formula, symmetry, case, functional, remark, result
Cl diffusion along the coincidence interface of Cu(111) with Ta-terminated WC-type TaN(0001), -, "4:3 coincidence cell, rotation angle 30°, TaN strained by -0.6% and -0.6%", RPBE, the same calculation in r2SCAN missed its lab check; an idealized interface; may depend on the cell's width, segregation energy referenced to the solute's lowest-energy site in bulk Cu (negative values favor segregation) -1.22 eV
rutile GeO2, P42/mnm, "Hg on Ge's site, charge +1, spin 1/2, about D2h symmetry, nucleus: Ge with 6 O at 1.86 to 1.94 Å, 3.49 Å from the atom with the most spin, mean of 4 alike", HSE06, -, CQ(⁷³Ge) 18.8 MHz; EFG asymmetry (Vxx − Vyy)/Vzz 0.74; spin density integrated over the atom's Voronoi cell 0.000 electrons
monoclinic HfO2(001)/amorphous SiO2 stack, -, "O vacancy (charge -1; spin moment 1 μB; 0.6 Å into the amorphous SiO2 from the interface; nearest its centre are Si at 1.4 Å, Hf at 1.9 Å and O at 2.1 Å) in a stack", PBEsol on HSE06 geometries, atoms' shifts narrowly missed their lab check; one small model of the interface, "defect-induced Si 2p BE shift in the initial-state approximation (one atom, 3.7 Å from the defect center) -0.25 eV; defect-induced O 1s BE shift without final-state effects (one atom 3.9 Å from the defect center, lower signed value of the 2 site types there) -0.25 eV; defect-induced chemical shift of the oxygen 1s binding energy (initial state, one atom, higher-valued of 2 environments at 3.9 Å from the defect centre) -0.08 eV; defect-induced O 1s BE shift in the initial-state approximation (one atom, 4.0 Å from the defect center) -0.21 eV"
CH2CHCH(CH2)O* → CH2CHCHCH2* + O* on Rh(100), -, -, r2SCAN+rVV10//rev-vdW-DF2, not checked against measurements, "reaction energy E_rxn, non-interacting separate adsorbates -0.84 eV"
MgZnSe2, "P-4m2, no. 115", "point defect C(Zn), chemically ordered alloy, elemental reservoirs (Δμi = 0 for all species)", rev-vdW-DF2 with HSE06 band edges, not checked against measurements, E_form (EF at midgap) 6.10 eV; lowest-formation-energy charge state at midgap 0.00 e
the aqueous cleavage of the Si-O bond of Si(CH3)2(OH)-OSiH3 (a cluster model of a low-k organosilicate) by two HF, -, "3 further explicit waters, etchant at 1 mol/L, its parts already together, associative path", ωB97M-V/SMD//B3LYP-D4, this method missed its lab check, Gibbs energy of activation at 25 °C taken as the largest increase from the reactants or any preceding minimum 73.6 kJ/mol; common logarithm of the transition-state theory (TST) rate per bond per second with 1 molar pre-associated etchant at 25 °C -0.1
silicon interstitial close to the SiO2/Si3N4 interface, -, "2.4 Å into amorphous Si3N4 from interface 1, bonded to 2 N + 1 O + 1 Si at charge +2 and to 2 N + 1 Si at charge -2", HISS, one site in one model; a metastable level in HSE06; includes a wider rearrangement of the stack; the defect moves or rebonds away from this site; its depth differs with its charge; the same calculation in HSE06 missed its lab check, Fermi level above the amorphous Si3N4 VBM at which charge states 0 and -1 have equal formation energy 3.91 eV; Fermi level above the amorphous Si3N4 VBM at which charge states -1 and -2 have equal formation energy 3.93 eV
RuAl, "Pm-3m, no. 221", "Zr randomly substituted for Al, defect-to-lattice-site ratio 2.8:100, corresponding to 6% of the aluminum positions", LDA on PBEsol geometries, -, density of states at the Fermi level 0.81 states/(eV atom)
"hydroxylated monoclinic-phase HfO2(-111) slab with 2.3 on-top OH, 2.3 bridging OH and 2.3 H2O per nm²", -, "reaction O-H* + ZnEt2 → O-ZnEt* + C2H6 (first ligand exchange), 1.31 nm² supercell", ωB97M-V//r2SCAN+rVV10, not checked against measurements, "E_ads before reaction (negative = bound) -1.11 eV; energy change from the separated reactants to the separated products, at the energetically preferred site found -2.00 eV"
HfZrO4, Pc, "Al on Hf's site next to F on O's site, polar orthorhombic phase, Hf and Zr in alternate (001) planes, charge -1, spin 1/2, on the O site with 2 Hf and 1 Zr at a mean 2.11 Å, about C1 symmetry, nucleus: Zr with 7 O at 2.07 to 2.26 Å, 3.52 Å from the atom with the most spin", r2SCAN on HSE06 geometries, -, spin density integrated over the atom's Voronoi cell 0.028 electrons
wurtzite AlN, "P63mc, no. 186", "point defect Li(Al), charge -1, spin 1/2, about C3v symmetry, nucleus: Al with 4 N at 1.89 to 1.91 Å, 2.83 Å from the atom with the most spin", DD-PBE0 on HSE06 geometries, -, ²⁷Al nuclear quadrupole coupling constant (NQCC) 2.09 MHz; spin density integrated over the atom's Voronoi cell -0.003 electrons
the reaction Mo((CH3)3CN)(N(CH3)2)2* → Mo((CH3)3CN)(N(CH3)2)* + N(CH3)2* on Mo/Si-terminated tetragonal MoSi2(110), -, -, harmonic transition-state theory on r2SCAN+rVV10//rev-vdW-DF2, the same calculation in rev-vdW-DF2 missed its lab check on barriers, "log10 of the rate constant of the forward reaction in s⁻¹ at 200 °C 6.2; log10 of the rate constant of the forward reaction in s⁻¹ at 300 °C 7.5; log10 of the rate constant of the forward reaction in s⁻¹ at 400 °C 8.4; common logarithm of the rate constant of the back reaction in s⁻¹ per site, at 300 °C and unit coverages 5.4"